Calculated properties

1. otherwise H-covered 4H-SiC(0001) with bilayer steps, reaction CH3* → CH3(g) (desorption of a radical) at a surface C atom at a step's edge, a neighbouring C bears H, 2.62 nm² cell: RPBE//r2SCAN+rVV10 (remark: not checked against measurements) desorption energy 2.79 eV
2. otherwise unpassivated InP(110) surface, reaction H* → H(g) (desorption of a radical) at a surface In atom, next to an unterminated P atom, 1.47 nm² supercell: HSE06-D3(BJ)//r2SCAN+rVV10 (remark: not checked against measurements) desorption energy 1.23 eV
3. mixed-dimer (2×4) reconstruction of otherwise bare GaP(001), reaction H* → H(g) (desorption of a radical) at a surface Ga atom, next to an unterminated P atom, 2.36 nm² supercell: RPBE//r2SCAN+rVV10 (remark: not checked against measurements) desorption energy 1.54 eV